{"compound": "FeCo2B", "space_group": "Pnma, No. 62", "method": "DFT (PBE)", "largest local moment [Bohr magnetons]": 2.30, "net magnetization [T]": 1.43, "abs(P(E_F)) [%]": 67, "E(lowest non-FM order) − E(FM) [meV per magnetic atom]": 90.4}
{"compound": "CaFeO(PO4)", "space_group": "P2_1/c, No. 14", "method": "DFT (r2SCAN)", "theoretical density [g cm⁻³]": 2.91, "energy above the lowest-energy combination of other phases [meV per atom]": 38, "cohesive energy per atom [eV per atom]": 5.60}
{"compound": "KCu3O2", "space_group": "R3m, No. 160", "method": "DFT (r2SCAN)", "formation energy [eV per atom]": -0.7}
{"compound": "ScCo4Si2", "space_group": "P42/mnm", "method": "DFT (r2SCAN)", "volume per atom [A^3/atom]": 13}
{"compound": "CeMn2", "space_group": "Fd-3m", "method": "DFT (r2SCAN)", "total magnetic moment per atom [μB per atom]": 0.0}
{"compound": "Cu2MnS2", "space_group": "P-3m1, No. 164", "method": "r2SCAN+rVV10", "largest local moment [Bohr magnetons]": 4.34, "net magnetization [T]": 0.00, "E(lowest non-FM order) − E(FM) [meV per magnetic atom]": -11}
{"compound": "BiB2O3F3", "space_group": "Cm, No. 8", "method": "hybrid DFT (HSE06)", "computed VBM–CBM gap [eV]": 5.5}
{"compound": "GaOI", "space_group": "Pca21", "method": "hybrid DFT (HSE06)", "computed VBM–CBM gap [eV]": 1.9}
{"compound": "Ni9H", "space_group": "I4/mmm, No. 139", "system": "transition: Curie", "method": "PBE force theorem", "Curie–Weiss temperature from the magnetic force theorem [K]": 365, "magnon bandwidth W (force theorem) [meV]": 437, "magnon stiffness calculated with the force theorem [meV Å²]": 659}
{"compound": "SrCd(SeO4)2", "space_group": "P321, No. 150", "method": "DFT (r2SCAN)", "computed min. direct gap [eV]": 3.84}
{"compound": "Li3Ni4Al3O10", "space_group": "P2/m", "method": "r2SCAN+U", "total magnetic moment per atom [μB per atom]": 0.0}
{"compound": "VPS3 (vanadium phosphorus trisulfide)", "space_group": "Cmc2_1, No. 36", "method": "DFT (r2SCAN)", "computed min. direct gap [eV]": 2.00}
{"compound": "BaCrHO2", "space_group": "P4/mmm, No. 123", "method": "DFT (r2SCAN)", "formation energy [eV per atom]": -2.0}
{"compound": "CuBr3", "space_group": "P3_121, No. 152", "method": "rev-vdW-DF2", "total magnetic moment per atom [μB per atom]": 0.0}
{"compound": "LiCdAlF6", "space_group": "R-3, No. 148", "method": "r2SCAN+rVV10", "total magnetic moment per atom [μB per atom]": 0.0}
{"compound": "Mg3Fe9Cr4O24", "space_group": "P1, No. 1", "method": "DFT (r2SCAN)", "theoretical density [g cm⁻³]": 4.56, "energy above the lowest-energy combination of other phases [meV per atom]": 80, "cohesive energy per atom [eV per atom]": 5.21}